Calculated properties

DFT-r2SCAN run on TlBi (P21/m) finished: shear modulus = 9 GPa, Young's modulus = 24 GPa
DFT-r2SCAN run on Ti3ON3 (I-43m) finished: shear modulus = 126 GPa, Young's modulus = 305 GPa
DFT-r2SCAN run on HfTi2GeO8 (C2) finished: shear modulus = 64 GPa, Young's modulus = 173 GPa
DFT-r2SCAN run on NaS2Ta (P-6m2) finished: shear modulus = 51 GPa, Young's modulus = 129 GPa
r²SCAN+rVV10 run on HgO8SmW2 (P-1) finished: shear modulus = 28 GPa, Young's modulus = 73 GPa
r²SCAN+rVV10 run on claudetite (As2O3) finished: shear modulus = 16 GPa, Young's modulus = 38 GPa; vs measured: As2O3 (amorphous): shear modulus = 4.5 GPa, Young's modulus = 11.9 GPa
r²SCAN+rVV10 run on B2CdO6Pb (R-3) finished: shear modulus = 54 GPa, Young's modulus = 143 GPa
r²SCAN+rVV10 run on Sb2Se3 (P21/m) finished: shear modulus = 15.8 GPa, Young's modulus = 39.5 GPa
r²SCAN+rVV10 run on ordered Mg0.75Zn0.25Sb2 (C222) finished: shear modulus = 15 GPa, Young's modulus = 39 GPa
r²SCAN+rVV10 run on RbGe (P-43n) finished: shear modulus = 8 GPa, Young's modulus = 21 GPa
DFT-r2SCAN run on Si3Se5S (P42/m) finished: shear modulus = 3 GPa, Young's modulus = 9 GPa
DFT-r2SCAN run on AgLi2TaTe4 (P-42m) finished: shear modulus = 5 GPa, Young's modulus = 14 GPa
r²SCAN+rVV10 run on NaAlS2 (Pbca) finished: shear modulus = 20 GPa, Young's modulus = 51 GPa
DFT-r2SCAN run on Co7Fe5Si4 (P-43m) finished: shear modulus = 123 GPa, Young's modulus = 316 GPa
DFT-r2SCAN run on C6Hf2Mo2ScV (R-3m) finished: shear modulus = 173 GPa, Young's modulus = 428 GPa
DFT-r2SCAN run on BiO5RbSr2 (Immm) finished: shear modulus = 45 GPa, Young's modulus = 115 GPa
r²SCAN+U run on F2FeOTl (P4/mmm) finished: shear modulus = 53 GPa, Young's modulus = 136 GPa
r²SCAN+U run on Nb4O10TiV3 (C2/c) finished: shear modulus = 128 GPa, Young's modulus = 313 GPa
DFT-PBEsol run on LiPdH3 (Pm-3m) finished: shear modulus = 42 GPa, Young's modulus = 109 GPa
DFT-r2SCAN run on AuSi (Pmma) finished: shear modulus = 33 GPa, Young's modulus = 90 GPa
DFT-r2SCAN run on CaHfO3 (Cmcm) finished: shear modulus = 78 GPa, Young's modulus = 199 GPa
r²SCAN+U run on NbO8V3 (Cm) finished: shear modulus = 56 GPa, Young's modulus = 151 GPa
DFT-r2SCAN run on ScHfCo4 (F-43m), no spin finished: shear modulus = 89.2 GPa, Young's modulus = 232 GPa
DFT-r2SCAN run on AuCuSiTe4Zn (I-4) finished: shear modulus = 25 GPa, Young's modulus = 65 GPa